- KTl2TaSe4 (I-42m), with the lattice vectors of RbTl2TaSe4: r2SCAN (remark: doubtful) average electron effective mass 1.07 m0
- YCuS2 (C2/m): SCAN average electron effective mass 0.85 m0
- Ge2Bi2S5 (Cm): MGGAC (remark: doubtful) average electron effective mass 0.30 m0
- Hf3ZrO8 (Cc): TASK average electron effective mass 1.04 m0
- HgGa2O2Se2 (P1): r2SCAN average electron effective mass 0.17 m0
- C6Al2Cl10N2S4 (P-1): rVV10 (remark: doubtful) average electron effective mass 1.82 m0
- Cs2PbHgCl6 (Fm-3m), -3.6% axial strain in the [111] direction: PBEsol (remark: doubtful) average electron effective mass 0.27 m0
- carbon dioxide (Pa-3), under 3 GPa pressure: r2SCAN+D3(BJ) average electron effective mass 0.75 m0
- Ba2Sr2Se3Te (I4/mmm), under 2 GPa pressure: HSE06 average electron effective mass 0.37 m0
- BiNbO4 (Cmc21), +2% uniaxial strain along [010]: r2SCAN (remark: doubtful) average electron effective mass 1.07 m0
- B2AsSb (R3m), on the lattice of B2PSb: PBEsol average electron effective mass 0.30 m0
- K2HgSiTe4 (I-42m): HSE06 average electron effective mass 0.34 m0
- C3I3N3 (R-3c), under 3 GPa pressure: rVV10 average electron effective mass 0.85 m0
- V2Se3SH2 (R3m): r2SCAN+D3(BJ) average electron effective mass 0.89 m0
- C10H4Cl2N2S (P-1), under 3 GPa pressure: HSE06+D3 (remark: doubtful) average electron effective mass 1.75 m0
- orthorhombic tridymite (silicon dioxide) (C2221), -2% axial strain in the [100] direction: PBEsol average electron effective mass 0.55 m0 [experimental value: SiO2 (amorphous): electron mass = 0.5 m_e (film, tunnelling effective mass, thermally grown thin oxide, Fowler-Nordheim tunnelling)]
- CsRbMgFeH6 (P3m1): PBEsol (remark: doubtful) average electron effective mass 1.08 m0
- LiNbO3-type ZnSnO3 (R3c): r2SCAN average electron effective mass 0.22 m0
- CsMg3ZnSbAs2 (Pmm2): TPSS average electron effective mass 0.16 m0
- α-lead monoxide (P4/nmm), -1% axial strain in the [100] direction: r2SCAN+rVV10 average electron effective mass 0.32 m0
- C10H8BrN3O2 (P21/m), -2% biaxial strain in the (001) plane: vdW-DF-cx (remark: doubtful) average electron effective mass 8.42 m0
- Pb3CdSnTe5 (R3m), ε_biax = +0.8% in the (0001) plane: PBEsol average electron effective mass 0.12 m0
- In3Al5PAs7 (Pm): SCAN+rVV10 average electron effective mass 0.11 m0
- Ga4AlP3As2 (Imm2): r2SCAN (remark: doubtful) average electron effective mass 0.33 m0